| formula | space group | system | functional | remark | principal ²⁷Al hyperfine value (smallest in size) [MHz] | principal ²⁷Al hyperfine value (middle in size) [MHz] | principal ²⁷Al hyperfine value (largest in size) [MHz] |
|---|---|---|---|---|---|---|---|
| wurtzite AlN | P63mc | Be on Al's site next to Mg on Al's site, charge 0, spin 1, about C1 symmetry, nucleus: Al with 4 N at 1.87 to 1.90 Å, 1.88 Å from the atom with the most spin | hybrid DFT (HSE06) | the isotropic part lacks core polarization | -12.9 | -14.4 | -14.6 |